Simulation summary

When Si-site Zn near the a-SiO2/a-InGaZnO4 interface (0.5 Å deep in the a-SiO2 layer measured from interface 2, bonded to 4 O) is calculated with hybrid DFT (HSE06) (remark: one site in one model; includes a wider rearrangement of the stack; involves a charge at which the stack's own anions bond to each other; not converged with the cell's size; this method missed its lab check), the trap energy ET − EV for the 0/-1 transition, with respect to the a-InGaZnO4 valence band is 1.11 eV, the depth of the (0/-1) defect level below the conduction band edge of amorphous InGaZnO4 is 1.52 eV, the trap energy ET − EV for the 0/-1 transition, with respect to the a-SiO2 valence band is 2.23 eV and the depth of the (0/-1) defect level below the conduction band edge of amorphous SiO2 is 5.24 eV.